Calculated properties

PBEsol run on AgAlSe2O8 in C2/m finished: enthalpy of formation = -1.10 eV atom⁻¹